{"compound": "wurtzite GaN with Sc on 16.7% of the cation sites, with the dopants confined to every second basal plane", "system": "stress-free, Ga40Sc8N48 cell", "method": "PBEsol", "remark": "the same calculation in r2SCAN+rVV10 missed its lab check", "optical permittivity perpendicular to c": 6.10, "optical permittivity along c": 6.22}
{"compound": "interstitial hydrogen in a stack of amorphous HfO₂ sandwiched between Ru(0001) electrodes", "system": "separation of 1.1 Å from the electrode's top atomic plane facing interface 1, areal concentration 10.5×10¹³ cm⁻²", "method": "PBEsol", "remark": "one site in one model; only its sign was checked against measurements", "shift of the electron barrier (positive if the effective work function rises) [eV]": 0.01}
{"compound": "[HfCl(OH)₂(H₂O)₄]+ in water", "system": "heptacoordinate PBP geometry, S = 0", "method": "ωB97M-V/SMD//B3LYP-D4 with no outer waters", "HOMO energy [eV]": -10.612, "LUMO energy (may be a diffuse state) [eV]": 0.436, "continuum solvation energy [kJ/mol]": -396.2, "dipole moment (about the center of mass) [D]": 10.35}
{"compound": "non-crystalline In-Zn oxide of metal composition In:Zn = 2:1", "system": "In atom (bonded to 5 O; 3.50 Å from the defect) at an O vacancy (charge +2; the missing O was bonded to 3 In; nearest metals In at 2.1 Å, In at 2.6 Å, In at 3.4 Å, In at 3.5 Å and In at 3.5 Å)", "method": "HSE06 on r2SCAN geometries", "remark": "such values missed their lab check, which had only other elements; a learned potential made the glass", "quadrupole coupling C_Q of ¹¹⁵In [MHz]": -219}
{"compound": "gaseous BH3(OMe2)", "system": "name: (dimethyl ether)trihydridoboron", "method": "CCSD(T)//ωB97X-D3(BJ)", "remark": "not checked against measurements; the ion is at best metastable", "anion vertical detachment energy (the anion is in loosely held pieces) [eV]": 0.21}
{"compound": "amorphous InGaZnO4 of low density (5.53 g/cm³)", "system": "O atom (neighbours In at 2.03 Å (which has 4 O), In at 2.07 Å (5 O), In at 2.18 Å (6 O); 3.32 Å from the defect) at an O vacancy (charge +1; the missing O was bonded to 2 In and 2 Zn; nearest metals In at 1.9 Å, In at 2.2 Å, Zn at 2.4 Å, Zn at 3.1 Å and Zn at 3.6 Å)", "method": "HSE06 on r2SCAN geometries", "remark": "a learned potential made the glass; this form is never the stable one in HSE06", "net s spin on the atom (in its PAW sphere) [electrons]": 0.002, "net p spin on the atom (in its PAW sphere) [electrons]": 0.047}
{"compound": "amorphous Si3N4 with 4.3 NH2 and 4.3 NH per nm²", "system": "reaction [C2H3O2]* + Mo(CO)6 → [C2H3O2]Mo(CO)5* + CO at a full inhibitor layer of acetic acid (bound by AcOH + NH2* → C2H3O2* + NH3; 4.3 per nm²), 1.16 nm² cell", "method": "r2SCAN+rVV10", "remark": "not checked against measurements; its edge-sharing tetrahedra may be unusually reactive; one patch of a glass that a learned potential made; the slab has a lower form", "transition-state energy (relative to the separated reactants) [eV]": 0.68, "activation barrier (from the adsorbed state) [eV]": 1.30, "reaction energy (from the separated reactants to the adsorbed products) [eV]": 0.43, "reaction energy (from the separated reactants to the separated products) [eV]": 0.15}
{"compound": "the aqueous oxidation of the Ge-Ge bond of GeH(GeH3)(SiH3)-GeH3 (a cluster model of SiGe) by peracetic acid", "system": "3 further explicit waters, etchant at 1 mol/L, one-step oxidation", "method": "ωB97M-V/C-PCM//B3LYP-D4", "remark": "this method missed its lab check; B3LYP-D4 and ωB97M-V disagree, so the saddle may be misplaced; probably too high, as this functional overestimates saddles with a long O-O bond; ωB97M-V's barriers for Ge and SiGe are far above those from measured etch rates", "Gibbs energy barrier at 25 °C (largest rise from the reactants or any minimum reached first) [kJ/mol]": 166.6, "log10 of the Eyring rate per bond in s⁻¹ (25 °C, 1 mol/L of etchant)": -16.4}
{"compound": "m-ZrO₂", "system": "rhenium substitutional on zirconium (ReZr)", "method": "HSE06", "remark": "spin-orbit coupling matters here, and is left out; less sure for a partly filled d or f shell; the host's gap may be too narrow", "transition level above valence band (+3/+2) [eV]": 1.48, "transition level below conduction band (+3/+2) [eV]": 3.79, "transition level above valence band (+2/+1) [eV]": 2.01, "transition level below conduction band (+2/+1) [eV]": 3.25, "transition level above valence band (+1/0) [eV]": 2.98, "transition level below conduction band (+1/0) [eV]": 2.29}
{"compound": "interstitial B in a stack of amorphous SiO₂ between Mo(110) electrodes with 1.8 more O per nm²", "system": "separation of 1.7 Å from the electrode's top atomic plane facing interface 1, areal concentration 8.9×10¹³ cm⁻²", "method": "LAK", "remark": "one site in one model; includes a wider rearrangement of the stack; another form of the defect shifts it differently; only its sign was checked against measurements", "shift of the electron barrier (positive if the effective work function rises) [eV]": -0.28}
{"compound": "Al(N(CH₃)₂)2Cp adsorbed on the Al/Ni-terminated NiAl(110) surface", "method": "rev-vdW-DF2", "Al-C bond length within the adsorbate [Å]": 2.09}
{"compound": "Sr-Ti co-doped wurtzite GaN with 12.5% Sr and 12.5% Ti on the cation sites", "system": "stress-free, one Ga₃₆Sr₆Ti₆N₄₈ SQS, most favourable unconstrained ferroelectric reversal path identified in a cell of 48 f.u.", "method": "r²SCAN", "remark": "not checked against measurements", "switching barrier [meV per formula unit]": 77.4}
{"compound": "amorphous In-Ga-Zn oxide (In:Ga:Zn = 5:1:3)", "system": "O atom (bonded to 3 In and 1 Zn at 1.98 to 2.39 Å), defect-free, quenched sample 2", "method": "HSE06 on r2SCAN geometries", "remark": "such values missed their lab check; a learned potential made the glass", "quadrupole coupling C_Q of ¹⁷O [MHz]": 3.13}
{"compound": "gas-phase reaction HfCp(NMe2)3 + H2O → HfCp(NMe2)2(OH) + HNMe2", "method": "CCSD(T)//PBE0-D3(BJ)", "remark": "not checked against measurements", "reaction enthalpy at 298 K [kJ/mol]": -56.0}
{"compound": "gas-phase reaction [AlCl2(NH2)]2 → 2 AlCl2(NH2)", "method": "a collision-limit estimate on CCSD(T)//PBE0-D3(BJ)", "remark": "not checked against measurements", "log10 of an upper bound on the high-pressure rate constant in s⁻¹ (200 °C)": -10.0, "log10 of an upper bound on the high-pressure rate constant in s⁻¹ (300 °C)": -4.6, "log10 of an upper bound on the high-pressure rate constant in s⁻¹ (400 °C)": -0.8}
{"compound": "MgCl₂(101̄4) surface", "system": "reaction Mg* + N2H4(g) → Mg(N2H4)* at a top Mg atom (originally bonded to 5 Cl), periodic surface cell, 1.56 nm² in area", "method": "ωB97M-V//r2SCAN+rVV10", "remark": "not checked against measurements", "reaction energy of the ligand's uptake [eV]": -1.18}
{"compound": "polar orthorhombic HfO₂ (space group Pca2_1) with 12.5% of the cations replaced by Al and 6.25% of the anions replaced by F", "system": "unstressed, disorder represented by a single Hf₂₈Al₄O₆₀F₄ quasirandom cell", "method": "HSE06", "remark": "a more distorted form of the stress-free polar phase is lower", "mean static permittivity (at fixed strain)": 22.3, "static permittivity along the long axis a (at fixed strain)": 17.9, "static permittivity along b (at fixed strain)": 21.9, "static permittivity along the polar axis c (at fixed strain)": 27.0}
{"compound": "otherwise bare Ge(001)-(2×1)", "system": "reaction Cl* + H* → HCl(g) (recombinative desorption) at neighbouring atoms of two dimers in one row (Ge-Cl and Si-H), slab model with a 2.56 nm² lateral cell", "method": "RPBE//r2SCAN+rVV10", "remark": "r2SCAN+rVV10 missed its lab check on barriers; no saddle was found", "activation barrier [eV]": 1.51}
{"compound": "cubic zinc-blende GaN with 41.7% of the cations substituted by Er", "system": "unstressed, disorder represented by a single Ga₂₈Er₂₀N₄₈ quasirandom cell", "method": "r2SCAN+rVV10", "effective coordination number of Ga": 4.0, "mean bond length of Ga [Å]": 1.979, "effective coordination number of Er": 4.0, "mean bond length of Er [Å]": 2.211, "effective coordination number of N": 3.6, "mean bond length of N [Å]": 2.042}
{"compound": "anatase TiO₂:Bi,F (1 Bi replacing Ti, 1 F replacing O, 8-formula-unit cell)", "system": "minimum-energy arrangement among those tried, cell and ions relaxed to zero stress, Cm, a ≤ b along the undistorted anatase axes, single-domain state, fixed cell, 0 K", "method": "r2SCAN+rVV10 with PBEsol's Born charges and ε∞", "remark": "this method missed its lab check; a very soft mode makes the permittivity uncertain along one axis; functionals give different space groups; the cell is polar, so this may be a frozen ferroelectric's response", "mean static permittivity": 87.4, "static permittivity along a": 38.5, "static permittivity along b": 196, "static permittivity along c": 27.8}
{"compound": "gas-phase reaction Sc(Me-amd)Cp2 → Sc(CH3NC(CH2)NCH3)Cp + CpH", "system": "Me-amd: N,N'-dimethylacetamidinate", "method": "PBE0-D3(BJ)", "magnitude of the transition state's imaginary frequency [cm-1]": 667, "C-H distance in the transition state (breaking bond) [Å]": 1.688, "Sc-C distance in the transition state (breaking bond) [Å]": 3.131, "C-H distance in the transition state (forming bond) [Å]": 1.262}
{"compound": "H/Ge(001)-(2×1)", "system": "reaction PH3(g) + H* → PH2* + H2(g) (exchange with a surface group; the two bonds swap partners) at a surface Ge atom, slab model with a 2.56 nm² lateral cell", "method": "rev-vdW-DF2//r2SCAN+rVV10", "remark": "not checked against measurements", "adsorption energy before reaction (negative if bound) [eV]": -0.20, "reaction energy (from the separated reactants to the separated products) [eV]": -0.36, "reaction energy (from the separated reactants to the adsorbed products, before desorption) [eV]": -0.39, "desorption energy of the gaseous product [eV]": 0.03}
{"compound": "gallium-doped 4H-SiC (P6_3mc) containing 3.0×10²¹ cm⁻³ of substitutional Ga_Si (6.25% of that sublattice)", "system": "ordered neutral h-site dopants, 4 C neighbors, undoped-host lattice (r2SCAN), site sym. 3m, w/o SOC", "method": "HSE06 on r2SCAN geometries", "remark": "not checked against measurements; another form is close in energy, and other methods may prefer it; its carriers are neither clearly free nor bound", "shift of the conduction band edge on doping (aligned at the host's cores) [eV]": 0.183, "spectral weight kept by the conduction band edge [%]": 96, "share of the conduction band edge on Ga [%]": 2.6, "spin splitting of the conduction band edge (minority minus majority) [eV]": 0.019}
{"compound": "monoclinic P21/c Hf₀.₅Zr₀.₅O₂ doped with 6.25% Ce on the cation sites", "system": "epitaxial constraint: polar phase (001), biaxial strain -1%, orientation of lowest energy for this phase, 1 SQS, Hf₁₅Zr₁₅Ce₂O₆₄", "method": "r2SCAN+rVV10", "remark": "not checked against measurements", "theoretical band gap (counting any defect levels) [eV]": 2.61}
{"compound": "cubic Cu", "space_group": "Fm3̄m, #225", "system": "C_i–Cl_Cu defect pair, supercell with 108 lattice sites", "method": "RPBE on rescaled r2SCAN geometries", "remark": "not checked against measurements; only an order of magnitude, with no vibrational entropy", "log10 of the equilibrium pairing constant (the pairs' concentration over the product of the lone atoms', all per host atom, in dilute solution at 100 °C)": 3.4, "log10 of the equilibrium pairing constant (the pairs' concentration over the product of the lone atoms', all per host atom, in dilute solution at 400 °C)": 2.3}
{"compound": "orthorhombic Si2 Ti1", "space_group": "Fddd, #70", "system": "C54 phase, b < a < c, uniaxial tension along [100], all other stress components relaxed", "method": "r²SCAN", "transverse strain (along [010], at 1% tensile strain) [%]": -0.1, "transverse strain (along [010], at 2.5% tensile strain) [%]": -0.2, "transverse strain (along [010], at 5% tensile strain) [%]": -0.3, "transverse strain (along [010], at 7.5% tensile strain) [%]": -0.5, "transverse strain (along [010], at 8.8% tensile strain) [%]": -0.6, "transverse strain (along [010], at 10% tensile strain) [%]": -0.7}
{"compound": "WOCl₂ on Si-terminated tetragonal WSi₂(112)", "method": "RPBE//rev-vdW-DF2", "remark": "the same calculation in rev-vdW-DF2 missed its lab check; may be bound too weakly, as this method favours another spin; some starts fell apart, so it may be short-lived", "adsorption energy (negative if bound) [eV]": -2.61, "formation energy (against W(s), HCl(g), H2O(g) and H2(g)) [eV]": -1.53}
{"compound": "bare Mo(110) versus amorphous Si3N4 with 4.3 NH2 and 4.3 NH per nm²", "system": "initial uptake of Mo(CO)6 after the inhibitor trimethylamine (100 Pa; a layer with a one-molecule gap in each cell wherever it stays), precursor at 10 Pa", "method": "transition-state theory on optB88-vdW//r2SCAN+rVV10 (no better than guessing on published processes)", "remark": "r2SCAN+rVV10 missed its lab check on sticking probabilities; first steps on ideal surfaces, not a film's selectivity; one patch of a glass that a learned potential made; the slab has a lower form; this approach missed its lab check on selectivity; uptake on Mo(110) is rough", "log10 of the uptake rate on Mo(110) over that on Si3N4 (150 °C)": 10.4, "log10 of the uptake rate on Mo(110) over that on Si3N4 (250 °C)": 9.2, "log10 of the uptake rate on Mo(110) over that on Si3N4 (350 °C)": 8.4}
{"compound": "amorphous In-Ga-Zn oxide (In:Ga:Zn = 1:3:2)", "system": "Ga atom (neighbours O at 1.87, 1.89 and 1.89 Å; nearest metal Ga at 2.72 Å; 1.98 Å from the defect) with the most spin in its sphere at an O vacancy holding one H (charge 0; as H on metal; the missing O was bonded to 3 Ga; nearest metals Ga at 1.7 Å, Ga at 2.0 Å, Ga at 2.1 Å, Ga at 3.4 Å and Ga at 3.6 Å)", "method": "HSE06 on r2SCAN geometries", "remark": "a learned potential made the glass; this form is never the stable one in HSE06", "net s spin on the atom (in its PAW sphere) [electrons]": 0.093, "net p spin on the atom (in its PAW sphere) [electrons]": 0.100, "net d spin on the atom (in its PAW sphere) [electrons]": 0.014}
{"compound": "isolated B⁰–In⁰ atom pair", "system": "Φ = V/VC, with VC the bare-nucleus Coulomb repulsion, lowest electronic state found", "method": "scalar-relativistic r2SCAN", "remark": "not checked against measurements", "screening function (0.9 Å apart)": 0.0175, "screening function (1 Å apart)": 0.0126, "screening function (1.1 Å apart)": 0.00905, "screening function (1.2 Å apart)": 0.00647, "screening function (1.3 Å apart)": 0.00450, "screening function (1.4 Å apart)": 0.00297}
{"compound": "diamond(100)(2×1) + 7.9 F/nm², adsorbed on the bare symmetric-dimer surface", "system": "reaction F(g) → F(surface), periodic surface cell, 1.01 nm² in area", "method": "rev-vdW-DF2//r2SCAN+rVV10", "remark": "r2SCAN+rVV10 missed its lab check on metals; r2SCAN+rVV10's magnetism here may be an artefact", "mean reaction energy (from zero up to this coverage) [eV]": -4.94}
{"compound": "clean (101̄0)-oriented GaN surface", "system": "Si atom (in C3H9Si; bonded to 3 C, and to N of the surface) of the adsorbed product of the step SiMe3(NMe2) → SiMe3* + NMe2*, θ = 1.01 nm⁻²", "method": "r2SCAN+rVV10", "remark": "the product may have lower forms", "shortest bond length Si-C [Å]": 1.86, "longest bond length Si-C [Å]": 1.91, "bond length Si-N (to the surface) [Å]": 1.80, "height above the adsorbate-free surface's top heavy atom [Å]": 1.9}